orthorhombic CdMnPdTi (space group Pmmm, orthorhombic), (010) biaxial strain, ε = -1.5% | DFT-r2SCAN (remark: doubtful) | net magnetization 0.4 μB/atom
AlCTi2 MAX phase, ε_biax = +4.5% in the (10-10) plane, all other strains zero | AM05 | near-Fermi-level density of states (DOS, window half-width ≈ 0.2 eV) 0.364 states/eV per atom
monoclinic Se4Te3 (space group C2/m, monoclinic), at a pressure of 3 GPa | HSE06+D3(BJ) | theoretical Eg 0.0 eV
AsInO3 (space group Pnma) | DFT-PBEsol | hole conductivity effective mass (directional harmonic mean) 2.211 mₑ | G_VRH 55.72 GPa | VRH Young's modulus 144.7 GPa | Poisson's ratio (Voigt–Reuss–Hill average) 0.298 | longitudinal wave velocity of the polycrystalline aggregate 5.529 km/s
LiTiPtGa (space group P-43m) | WC | cell volume per atom 14 Å3/atom
tetragonal CaFeP2Rh (space group I-4m2, tetragonal) | MACE-MPA-0 (machine-learned potential) | bulk modulus B 71 GPa
cubic Co3Ga (space group Fm-3m, cubic) | DFT (LDA) | near-Fermi-level density of states (DOS, window half-width ≈ 0.2 eV) 1.366 states/eV per atom | average electron speed at the Fermi level 1.977 10⁵ m/s | spin polarisation of the electronic states near the Fermi level -65.97 % | maximum local spin moment 1.630 Bohr magnetons
monoclinic AgCd2InSe4 (space group Cm, monoclinic) | mTASK | theoretical Eg^dir 0.920 eV
CsCl-type SrTe, at a pressure of 3 GPa | TPSS | strong-absorption edge at α = 10 × 10⁴ cm⁻¹ 1.780 eV | reflectivity at 589 nm 29.50 % | index of refraction n for 589 nm light 3.218 | extinction coefficient at 589 nm 0.683 | index of refraction n for 193 nm light 1.782 | extinction coefficient at 193 nm 2.247 [measured: SrTe (Fm-3m) at ambient pressure: refractive index = 2.408 (at 589 nm)]
monoclinic CInSSc (space group P2/m, monoclinic), +1.5% axial strain along [001] at fixed cross-section | PET-MAD-S 1.6 (machine-learned potential) | strain energy per atom 2.469 meV per atom | uniaxial stress (tension positive) 3.236 GPa
V3Ru3Ga2 (space group R3m) | optB88-vdW (remark: doubtful: it includes the strain energy of another functional's geometry) | formation enthalpy -0.3 eV/atom
rhombohedral Al2BaCa2Cu2 (space group R-3m, rhombohedral) | DFT-PBEsol | formation enthalpy -0.1 eV/atom